Computed values

## monoclinic barium manganese oxide (BaMn₃O₆) (space group C2/m)
r2SCAN+U results
bulk modulus B: 134 GPa